First-principles data

| compound | space group | theory | remark | compression modulus [GPa] |
|---|---|---|---|---|
| HAlTeO5 | C2/c, No. 15 | r²SCAN | - | 71 |
| Li2CdSiTeSe3 | Cm, No. 8 | GGA-PBEsol | - | 35 |
| TaGa2Al | I4/mmm, No. 139 | GGA-PBEsol | - | 139 |
| BaCa3Sb2O | I4mm, No. 107 | r²SCAN | - | 39 |
| L12 Pt3Al | - | r²SCAN | - | 249 |
| ordered Cd0.5Zn0.125Hg0.375Se0.5Te0.5 | Cm, No. 8 | Stillinger-Weber (force field) | - | 48 |
| Hf3Ir3Co3Al2In | Imm2, No. 44 | r²SCAN | - | 191 |
| NaCu3ZrTe2S2 | Cmm2, No. 35 | r²SCAN | - | 41 |
| Mg3Rh3In | R-3m | MACE-MPA-0 (machine-learned potential) | - | 92 |
| Cd3Zn3S2Te2Se2 | Pm | Stillinger-Weber (force field) | - | 63 |
| Al3InGa2Te6 | Cm, No. 8 | PET-OMat-S (machine-learned potential) | - | 19 |
| Fe2Hf3Si4 | C2/m, No. 12 | GGA-PBEsol | - | 179 |
| cobalt phosphosulfide | Pmn21, No. 31 | GGA-PBEsol | - | 175 |
| Y2PTe | P63/mmc, No. 194 | PET-OMat-S (machine-learned potential) | - | 71 |
| FePdSb4 | P21/c, No. 14 | GGA-PBEsol | - | 104 |
| ordered CaCu4Sb0.5As1.5 | Amm2, No. 38 | PET-OMat-S (machine-learned potential) | - | 85 |
| RhCu2Al3 | P-3m1 | PET-OMat-S (machine-learned potential) | - | 141 |
| Ru4CoAl5 | P4/mmm | MACE-MPA-0 (machine-learned potential) | - | 189 |
| Ta5W4Pt | P4/mmm | MACE-MPA-0 (machine-learned potential) | - | 277 |
| BaLa2Pt | R-3m, No. 166 | GGA-PBEsol | - | 20 |
| TiRuAgAl | I-4m2, No. 119 | PET-OMAD-S (machine-learned potential) | - | 160 |
| Co7CuAg2 | Amm2, No. 38 | EAM (force field) | - | 143 |
| RbGeVCl6 | P312 | GGA-PBEsol | - | 18 |
| Mg3Y3Zn2Al | P-62m, No. 189 | PET-OMat-S (machine-learned potential) | doubtful: it relaxed to a cell whose proportions differ from the given one's by over 8% | 55 |
| ScZrS | P4/nmm, No. 129 | MACE-MPA-0 (machine-learned potential) | - | 86 |
| ordered LiBa0.5Ca0.5Bi | C2/m, No. 12 | PET-OMat-S (machine-learned potential) | - | 29 |
| ordered Zn0.2Hg0.8Se0.4Te0.6 | Cm, No. 8 | Stillinger-Weber (force field) | - | 49 |
| RbKPtTe2 | Imm2 | HSE | - | 24 |
| Hf3C2Si | P63/mmc | GGA-PBEsol | - | 191 |
| LiNbIrAl | F-43m | GGA-PBEsol | - | 181 |
| ordered Rb0.5K0.5N3 | I422, No. 97 | r²SCAN | - | 23 |
| PtPd3As | C2/m, No. 12 | PET-MAD-S 1.6 (machine-learned potential) | - | 157 |